Q: What does HSE06 ΔSCF on r2SCAN geometries give for a substitutional Ca impurity at the La site neighboring a substitutional N impurity at the O site in rhombohedral lanthanum aluminate [R3̄c] (charge +2, atom: Ca with 1 N at 2.29 Å, 9 O at 2.34 to 2.87 Å and 1 Al at 2.88 Å, part of the defect) (remark: such values missed their lab check, which had only other elements)?
A: The Ca 2p XPS chemical shift vs. Ca on the La site (q = -1) is -0.58 eV.

Task: estimate the PBEsol ΔSCF on r2SCAN geometries result for Ca on Hf's site next to S on O's site in monoclinic HfO2 [P21/c] (charge +2, on the O site with 3 Hf at 2.04 to 2.14 Å, atom: Ca with 6 O at 2.13 to 2.34 Å and 1 S at 2.82 Å, part of the defect) (remark: such values missed their lab check, which had only other elements).
Answer: Ca 2p XPS chemical shift vs. Ca on the Hf site (q = -2) 1.70 eV